First-principles data

crystal & symmetry & system & method & remark & result \\
\hline
AgO$_{3}$Ta & R$\bar{3}$c & vanadium on the Ta site & r²SCAN with HSE06 band edges & further charges may be stable & unpaired-electron count n$_{unp}$ at a net charge of -3 3 \\
chalcopyrite Sb$_{2}$SnZn & - & Sb interstitial & r²SCAN+rVV10 with HSE06 band edges & further charges may be stable & unpaired-electron count n$_{unp}$ at a net charge of 0 1; unpaired-electron count n$_{unp}$ at a net charge of -1 0.00 \\
CCdN$_{2}$ & R$\bar{3}$m & missing N atom & r²SCAN with HSE06 band edges & - & unpaired-electron count n$_{unp}$ at a net charge of +1 0.00; unpaired-electron count n$_{unp}$ at a net charge of 0 1 \\
wolframite-type O$_{4}$ScTa & - & missing Sc atom & r²SCAN with HSE06 band edges & further charges may be stable & unpaired-electron count n$_{unp}$ at a net charge of +2 1; unpaired-electron count n$_{unp}$ at a net charge of +1 0.00; unpaired-electron count n$_{unp}$ at a net charge of -3 0.00 \\
HfO$_{9}$Si$_{3}$Sr & P$\bar{6}$c2 & Al on the Si site & r²SCAN with HSE06 band edges & further charges may be stable & unpaired-electron count n$_{unp}$ at a net charge of 0 1; unpaired-electron count n$_{unp}$ at a net charge of -1 0.00 \\
BiCa$_{2}$O$_{6}$V & Cmc2$_{1}$ & F on the O site, site 8b at 0.15 0.5 0.75 & r²SCAN with HSE06 band edges & further charges may be stable & unpaired-electron count n$_{unp}$ at a net charge of +1 0.00; unpaired-electron count n$_{unp}$ at a net charge of 0 1 \\
Y3ONS2 & C2/m & S vacancy, site 4i at 0.22 0 0.15 & r²SCAN with HSE06 band edges & further charges may be stable & unpaired-electron count n$_{unp}$ at a net charge of +2 0.00; unpaired-electron count n$_{unp}$ at a net charge of +1 1; unpaired-electron count n$_{unp}$ at a net charge of 0 0.00 \\
Ag$_{2}$BiO$_{3}$ & Pnn2 & N on the O site, site 4c at 0.2 0.82 0.82 & r²SCAN with HSE06 band edges & - & unpaired-electron count n$_{unp}$ at a net charge of +3 0.00; unpaired-electron count n$_{unp}$ at a net charge of +2 1; unpaired-electron count n$_{unp}$ at a net charge of -1 0.00 \\